Relaxed structures from a DFT study of interstitial F at the C core of the 90° Shockley partial in SiC (F-43m)

They can include metastable forms and reference structures, such as a clean host or a free molecule. Learned potentials proposed many of the starting structures, and made any amorphous part.

The defect in the dipole's cell (C288FSi288, charge -3), relaxed in r2SCAN:
577
Lattice="15.0888 -15.1411 0.0158 16.9147 15.1411 -0.0209 0 0 12.3218" pbc="T T T"
C 8.439 -7.872 0.012
Si 15.603 -7.249 0.006
C 15.64 -5.364 0.006
C 20.924 -5.378 0.009
Si 22.697 -4.778 0.026
Si 6.602 -4.692 0.009
Si 17.425 -4.728 0.005
C 22.751 -2.897 0.029
C 6.526 -2.799 0.005
C 12.193 -2.824 0
C 17.533 -2.843 0.003
Si 2.876 -2.193 0.01
Si 14.03 -2.198 0.003
C 2.618 -0.306 0.031
C 14.293 -0.314 0.004
Si 0.811 0.323 0.003
Si 6.054 0.363 0.016
C 16.279 2.213 -0.001
C 27.264 2.157 -0.006
Si 18.079 2.842 -0.005
Si 23.512 2.792 0.041
Si 29.037 2.829 -0.008
Si 12.829 2.894 0.001
C 18.155 4.737 0
C 23.538 4.714 0.009
C 12.869 4.762 0.007
Si 25.344 5.343 -0.003
Si 14.634 5.372 0.003
Si 19.951 5.356 0.003
C 9.339 7.241 -0.001
C 14.639 7.251 0.006
C 19.968 7.259 0.001
Si 11.104 7.852 0.022
Si 16.403 7.885 0
Si 21.756 7.894 0.003
C 16.366 9.774 -0.005
C 21.731 9.798 -0.006
Si 12.833 10.342 0.001
Si 18.129 10.41 -0.008
C 18.033 12.3 -0.016
Si 10.917 0.492 0.139
C 11.081 9.714 0.052
Si 24.521 -2.305 0.181
C 25.08 -0.496 0.602
C 26.659 -0.557 1.234
Si 8.82 0.502 1.165
C 9.408 -2.733 1.449
C 13.056 -12.934 1.541
Si 14.812 -12.294 1.546
C 14.738 -10.404 1.547
C 20.03 -10.365 1.531
Si 11.129 -9.795 1.549
Si 16.503 -9.767 1.547
C 11.128 -7.88 1.544
C 16.488 -7.883 1.546
C 21.774 -7.881 1.539
Si 12.926 -7.248 1.548
Si 18.256 -7.245 1.544
C 12.962 -5.351 1.547
C 18.287 -5.367 1.545
C 7.548 -5.293 1.546
Si 9.367 -4.659 1.509
Si 14.767 -4.725 1.545
Si 20.06 -4.746 1.549
C 20.144 -2.867 1.543
C 14.874 -2.838 1.548
Si 26.976 -2.353 1.541
Si 11.338 -2.151 1.525
Si 16.689 -2.201 1.542
C 22.19 -0.378 1.5
C 16.932 -0.317 1.526
Si 18.756 0.313 1.499
Si 30.166 0.309 1.517
C 3.261 2.231 1.532
C 13.65 2.22 1.542
C 18.958 2.203 1.529
C 8.45 2.317 1.466
Si 15.43 2.847 1.541
Si 20.79 2.804 1.533
Si 26.253 2.751 1.542
Si 4.983 2.906 1.516
Si 10.205 2.944 1.526
C 15.499 4.737 1.543
C 20.847 4.714 1.542
C 26.243 4.687 1.53
C 10.221 4.794 1.539
Si 6.697 5.405 1.508
Si 11.993 5.378 1.546
Si 17.279 5.366 1.541
C 17.293 7.261 1.54
C 22.664 7.263 1.546
Si 13.752 7.868 1.548
Si 19.073 7.892 1.539
C 13.717 9.742 1.548
C 19.042 9.79 1.535
Si 15.464 10.394 1.536
Si 20.822 10.434 1.533
C 15.374 12.278 1.523
Si 17.109 12.932 1.522
C 16.89 14.822 1.516
Si 23.545 -7.29 1.552
Si 7.542 -7.226 1.555
C 23.539 -5.445 1.563
Si 25.287 -4.828 1.632
C 3.826 -2.809 1.554
Si 21.92 -2.257 1.56
Si 5.612 -2.142 1.567
C 5.338 -0.254 1.612
C 11.76 -0.298 1.591
Si 3.482 0.345 1.563
Si 13.506 0.327 1.562
C 24.317 2.191 1.598
Si 22.652 5.339 1.562
C 11.99 7.241 1.558
C 25.256 -2.986 1.729
Si 23.982 0.264 1.939
C 9.096 -0.277 2.893
Si 27.338 0.261 2.945
F 25.467 0.61 2.885
Si 8.602 -2.106 3.021
C 29.282 -0.339 3.014
Si 21.336 0.263 3.022
Si 7.581 2.947 3.014
C 7.58 4.802 3.043
C 15.715 -12.925 3.087
Si 17.463 -12.284 3.091
C 12.057 -10.409 3.085
C 17.394 -10.401 3.086
Si 13.833 -9.774 3.086
Si 19.147 -9.757 3.081
C 8.44 -7.876 3.094
C 13.822 -7.883 3.085
C 19.127 -7.888 3.084
Si 15.602 -7.251 3.085
Si 20.89 -7.271 3.082
Si 10.235 -7.226 3.082
C 15.639 -5.365 3.085
C 20.895 -5.419 3.088
C 10.255 -5.301 3.07
Si 22.661 -4.843 3.096
Si 12.078 -4.703 3.086
Si 17.423 -4.729 3.084
Si 6.653 -4.635 3.092
C 22.656 -3.024 3.1
C 27.854 -2.915 3.101
C 12.161 -2.806 3.096
C 17.526 -2.848 3.081
C 6.644 -2.667 3.091
Si 2.868 -2.196 3.087
Si 14.024 -2.19 3.091
Si 19.313 -2.22 3.08
C 2.625 -0.304 3.086
C 14.299 -0.312 3.112
C 19.535 -0.333 3.056
Si 0.821 0.323 3.069
Si 10.873 0.348 3.091
Si 16.103 0.32 3.087
C 11.017 2.239 3.061
C 16.286 2.211 3.079
C 21.649 2.16 3.1
C 27.28 2.193 3.051
C 5.823 2.353 3.068
Si 18.087 2.84 3.074
Si 29.039 2.831 3.056
Si 12.796 2.851 3.077
C 12.85 4.735 3.085
C 18.161 4.737 3.078
C 23.541 4.702 3.127
Si 25.347 5.335 3.082
Si 9.345 5.399 3.074
Si 14.624 5.36 3.083
Si 19.958 5.358 3.081
C 14.632 7.242 3.086
C 9.338 7.251 3.084
C 19.977 7.268 3.079
Si 11.108 7.847 3.103
Si 16.399 7.881 3.08
Si 21.77 7.909 3.083
C 11.091 9.697 3.131
C 16.362 9.77 3.076
C 21.762 9.834 3.074
Si 12.829 10.355 3.094
Si 18.125 10.407 3.073
C 18.027 12.297 3.063
Si 14.464 12.923 3.055
Si 6.018 0.502 3.214
Si 23.516 2.773 3.17
Si 24.326 -2.332 3.298
C 23.709 -0.536 3.856
Si 8.111 0.51 4.249
C 22.228 -0.53 4.446
C 8.439 2.321 4.549
C 13.042 -12.937 4.621
Si 14.806 -12.3 4.627
C 14.733 -10.409 4.627
C 20.029 -10.362 4.631
Si 11.146 -9.777 4.626
Si 16.499 -9.771 4.627
C 11.136 -7.871 4.622
C 16.483 -7.888 4.626
C 21.776 -7.88 4.623
Si 18.25 -7.252 4.624
Si 23.546 -7.282 4.64
Si 7.542 -7.228 4.635
Si 12.93 -7.245 4.623
C 12.966 -5.352 4.622
C 18.275 -5.38 4.626
C 23.542 -5.43 4.648
C 7.548 -5.297 4.631
Si 20.046 -4.769 4.626
Si 9.364 -4.663 4.621
Si 14.769 -4.727 4.626
C 20.108 -2.906 4.628
C 3.808 -2.827 4.622
C 14.88 -2.843 4.625
C 9.401 -2.735 4.619
Si 21.87 -2.343 4.625
Si 26.968 -2.281 4.639
Si 16.69 -2.202 4.622
Si 5.577 -2.144 4.627
C 26.769 -0.418 4.589
C 16.934 -0.319 4.623
Si 3.42 0.337 4.645
Si 13.441 0.338 4.646
Si 18.734 0.315 4.605
Si 30.147 0.306 4.563
C 3.254 2.231 4.621
C 13.639 2.221 4.622
C 18.945 2.207 4.619
Si 15.427 2.844 4.618
Si 20.77 2.819 4.622
Si 26.339 2.807 4.627
Si 4.979 2.912 4.62
Si 10.199 2.899 4.599
C 15.497 4.734 4.622
C 20.839 4.725 4.627
C 26.278 4.717 4.617
C 10.217 4.766 4.61
Si 22.644 5.348 4.647
Si 6.698 5.402 4.595
Si 11.988 5.368 4.627
Si 17.278 5.363 4.619
C 11.988 7.233 4.639
C 17.291 7.257 4.619
C 22.661 7.268 4.629
Si 13.75 7.863 4.627
Si 19.071 7.887 4.618
C 13.719 9.736 4.629
C 19.038 9.783 4.612
Si 15.463 10.396 4.615
Si 20.816 10.425 4.612
C 15.372 12.283 4.602
Si 17.109 12.933 4.601
C 16.893 14.825 4.585
Si 25.3 -4.825 4.687
C 25.281 -2.979 4.747
Si 11.297 -2.154 4.653
C 5.165 -0.28 4.681
C 11.577 -0.269 4.694
C 24.549 2.159 4.75
Si 24.981 0.25 4.949
C 7.826 -0.281 5.96
Si 8.325 -2.136 6.094
C 19.613 -0.339 6.113
C 29.375 -0.342 6.132
Si 21.479 0.25 6.059
Si 27.574 0.25 6.091
C 21.681 2.156 6.139
C 5.874 2.259 6.144
Si 7.591 2.934 6.103
C 7.579 4.79 6.129
Si 9.347 5.386 6.149
C 18.033 12.3 6.145
Si 14.472 12.905 6.144
C 15.711 -12.926 6.17
Si 17.457 -12.282 6.172
C 12.052 -10.415 6.168
C 17.393 -10.396 6.168
Si 13.831 -9.777 6.168
Si 19.146 -9.739 6.163
C 8.439 -7.878 6.175
C 13.818 -7.883 6.167
C 19.133 -7.869 6.165
Si 15.601 -7.251 6.167
Si 20.903 -7.251 6.164
Si 10.236 -7.239 6.162
C 15.637 -5.365 6.168
C 20.922 -5.381 6.17
C 10.268 -5.328 6.15
Si 22.696 -4.783 6.187
Si 6.601 -4.693 6.17
Si 12.088 -4.713 6.163
Si 17.421 -4.731 6.166
C 22.749 -2.903 6.19
C 27.852 -2.93 6.175
C 6.526 -2.799 6.166
C 12.192 -2.825 6.162
C 17.525 -2.846 6.166
Si 2.876 -2.193 6.171
Si 14.029 -2.199 6.164
Si 19.319 -2.219 6.159
C 2.619 -0.306 6.192
C 14.293 -0.315 6.165
Si 0.812 0.323 6.163
Si 16.092 0.323 6.154
Si 6.054 0.363 6.176
C 16.279 2.212 6.16
C 27.269 2.153 6.164
C 11.073 2.342 6.154
Si 18.079 2.842 6.156
Si 23.537 2.761 6.221
Si 29.039 2.827 6.151
Si 12.829 2.894 6.162
C 18.155 4.737 6.161
C 23.543 4.692 6.188
C 12.869 4.762 6.167
Si 25.347 5.333 6.16
Si 14.634 5.373 6.163
Si 19.95 5.356 6.164
C 9.34 7.24 6.16
C 14.639 7.252 6.167
C 19.967 7.258 6.162
Si 11.105 7.85 6.182
Si 16.403 7.886 6.16
Si 21.756 7.893 6.166
C 11.082 9.71 6.212
C 16.366 9.774 6.156
C 21.731 9.797 6.155
Si 12.83 10.349 6.17
Si 18.129 10.41 6.152
Si 24.521 -2.313 6.333
Si 10.917 0.492 6.3
C 25.064 -0.494 6.784
Si 8.82 0.501 7.326
C 26.598 -0.496 7.491
C 9.407 -2.734 7.61
C 8.45 2.317 7.627
C 13.054 -12.935 7.706
Si 14.812 -12.294 7.709
C 14.736 -10.405 7.708
C 20.031 -10.365 7.692
Si 11.125 -9.804 7.708
Si 16.502 -9.768 7.708
C 11.125 -7.887 7.706
C 16.487 -7.884 7.707
C 21.774 -7.881 7.701
Si 12.924 -7.252 7.709
Si 23.545 -7.292 7.714
Si 7.542 -7.229 7.716
Si 18.256 -7.245 7.705
C 12.961 -5.354 7.709
C 18.286 -5.368 7.706
C 23.54 -5.446 7.724
C 7.548 -5.295 7.707
Si 9.366 -4.661 7.67
Si 14.765 -4.727 7.707
Si 20.06 -4.748 7.709
C 20.143 -2.868 7.704
C 3.826 -2.808 7.714
C 14.872 -2.839 7.711
Si 21.918 -2.268 7.719
Si 26.966 -2.332 7.718
Si 11.338 -2.152 7.686
Si 16.686 -2.202 7.705
Si 5.613 -2.142 7.728
C 22.164 -0.381 7.656
C 16.929 -0.317 7.691
Si 3.484 0.346 7.723
Si 13.506 0.327 7.723
Si 18.748 0.313 7.664
Si 30.179 0.311 7.672
C 3.262 2.231 7.694
C 13.649 2.219 7.703
C 18.957 2.203 7.691
Si 26.263 2.726 7.705
Si 15.429 2.847 7.702
Si 20.789 2.805 7.693
Si 4.984 2.907 7.677
Si 10.205 2.944 7.687
C 15.498 4.736 7.703
C 20.845 4.714 7.702
C 26.24 4.668 7.695
C 10.221 4.794 7.7
Si 22.65 5.335 7.725
Si 6.697 5.404 7.669
Si 11.993 5.377 7.707
Si 17.278 5.367 7.701
C 11.99 7.241 7.72
C 17.293 7.26 7.701
C 22.664 7.26 7.708
Si 13.752 7.868 7.709
Si 19.072 7.892 7.699
C 13.718 9.742 7.712
C 19.042 9.791 7.695
Si 15.465 10.392 7.697
Si 20.822 10.435 7.694
C 15.376 12.278 7.685
Si 17.111 12.931 7.684
C 16.895 14.822 7.68
Si 25.291 -4.836 7.789
C 5.339 -0.254 7.773
C 11.76 -0.298 7.752
C 24.377 2.114 7.815
C 25.262 -2.996 7.879
Si 23.915 0.235 8.032
C 9.096 -0.277 9.054
Si 27.401 0.263 9.114
C 15.716 -12.925 9.248
C 12.047 -10.422 9.247
C 17.394 -10.4 9.247
Si 13.829 -9.78 9.247
Si 19.148 -9.756 9.242
C 13.819 -7.888 9.246
C 19.129 -7.885 9.245
Si 15.601 -7.252 9.246
Si 20.892 -7.268 9.243
Si 10.234 -7.228 9.243
C 15.639 -5.366 9.246
C 20.9 -5.413 9.249
C 10.255 -5.303 9.231
Si 12.077 -4.704 9.247
Si 17.425 -4.729 9.246
C 17.53 -2.847 9.244
Si 2.87 -2.195 9.248
Si 19.318 -2.218 9.242
Si 8.602 -2.106 9.182
C 2.629 -0.304 9.247
C 19.542 -0.332 9.221
C 29.286 -0.338 9.17
Si 0.828 0.325 9.23
Si 16.102 0.32 9.25
Si 21.335 0.272 9.185
C 11.017 2.239 9.222
C 16.284 2.212 9.24
C 27.241 2.164 9.219
C 5.824 2.353 9.229
Si 18.083 2.841 9.234
Si 29.027 2.819 9.218
Si 7.581 2.948 9.175
Si 12.795 2.851 9.238
C 12.85 4.734 9.246
C 18.159 4.738 9.238
C 7.58 4.802 9.204
Si 25.346 5.33 9.242
Si 9.345 5.399 9.236
Si 14.624 5.358 9.243
Si 19.955 5.36 9.241
C 14.633 7.239 9.245
C 9.339 7.252 9.246
C 19.976 7.27 9.238
Si 16.4 7.88 9.241
Si 21.768 7.912 9.241
C 16.364 9.769 9.237
C 21.761 9.836 9.233
Si 18.127 10.407 9.233
C 18.03 12.297 9.224
Si 14.466 12.915 9.216
Si 17.464 -12.283 9.253
C 8.439 -7.88 9.254
Si 22.666 -4.84 9.257
Si 6.653 -4.634 9.252
C 22.673 -3.016 9.256
C 27.852 -2.91 9.263
C 12.161 -2.807 9.258
C 6.645 -2.667 9.252
Si 14.023 -2.191 9.253
C 14.298 -0.312 9.275
Si 10.873 0.348 9.252
C 21.653 2.162 9.256
Si 23.527 2.762 9.343
C 23.542 4.69 9.284
Si 11.109 7.847 9.265
C 11.091 9.698 9.294
Si 12.829 10.354 9.256
Si 24.355 -2.341 9.433
Si 6.018 0.502 9.376
C 23.844 -0.509 9.895
Si 8.111 0.51 10.41
C 22.304 -0.497 10.571
C 26.737 -0.382 10.687
Si 30.16 0.308 10.727
C 8.439 2.321 10.71
C 16.898 14.824 10.741
C 13.038 -12.939 10.78
Si 14.806 -12.299 10.787
C 14.733 -10.409 10.788
C 20.029 -10.361 10.791
Si 11.143 -9.779 10.789
Si 16.5 -9.77 10.787
C 11.136 -7.873 10.783
C 16.485 -7.886 10.787
C 21.776 -7.878 10.784
Si 23.546 -7.28 10.801
Si 7.541 -7.225 10.794
Si 12.93 -7.246 10.784
Si 18.253 -7.248 10.785
C 12.967 -5.353 10.783
C 18.282 -5.373 10.787
C 23.543 -5.427 10.81
C 7.548 -5.296 10.791
Si 20.055 -4.759 10.787
Si 25.3 -4.822 10.849
Si 9.364 -4.662 10.781
Si 14.77 -4.727 10.787
C 20.131 -2.888 10.786
C 3.809 -2.827 10.783
C 14.882 -2.843 10.786
C 9.401 -2.734 10.78
Si 21.903 -2.321 10.779
Si 26.961 -2.274 10.793
Si 11.296 -2.153 10.814
Si 16.693 -2.201 10.783
Si 5.578 -2.143 10.788
C 5.165 -0.279 10.842
C 16.938 -0.317 10.784
Si 3.421 0.337 10.806
Si 13.44 0.338 10.807
Si 18.739 0.318 10.769
C 3.256 2.231 10.782
C 13.639 2.221 10.783
C 18.944 2.209 10.776
Si 15.427 2.844 10.779
Si 20.765 2.823 10.779
Si 26.329 2.807 10.792
Si 4.98 2.912 10.78
Si 10.199 2.899 10.76
C 15.497 4.734 10.783
C 20.837 4.728 10.784
C 26.275 4.715 10.777
C 10.217 4.766 10.771
Si 6.699 5.403 10.755
Si 11.988 5.367 10.789
Si 17.278 5.364 10.78
Si 22.641 5.357 10.799
C 11.988 7.234 10.801
C 17.292 7.257 10.78
C 22.66 7.274 10.783
Si 13.752 7.859 10.786
Si 19.071 7.887 10.779
C 13.722 9.73 10.785
C 19.039 9.783 10.773
Si 15.465 10.393 10.775
Si 20.816 10.425 10.773
C 15.375 12.282 10.76
Si 17.113 12.931 10.761
C 25.277 -2.972 10.907
C 11.576 -0.269 10.855
C 24.547 2.151 10.894
Si 24.988 0.262 11.122
C 7.826 -0.281 12.121
Si 21.521 0.264 12.227
Si 27.582 0.255 12.213
C 15.711 -12.925 12.328
Si 17.458 -12.282 12.332
C 12.052 -10.414 12.329
C 17.394 -10.395 12.328
Si 13.831 -9.776 12.33
Si 19.146 -9.738 12.324
C 13.819 -7.882 12.328
C 19.134 -7.867 12.325
Si 10.237 -7.236 12.323
Si 20.903 -7.248 12.325
C 10.269 -5.325 12.311
Si 12.089 -4.711 12.323
C 27.858 -2.945 12.317
Si 19.331 -2.213 12.318
Si 8.325 -2.136 12.255
C 19.634 -0.334 12.267
C 29.377 -0.343 12.277
Si 16.093 0.324 12.314
C 21.673 2.168 12.291
C 5.875 2.259 12.305
C 11.073 2.342 12.315
Si 7.591 2.934 12.264
C 7.579 4.79 12.29
Si 9.347 5.387 12.31
Si 14.472 12.902 12.301
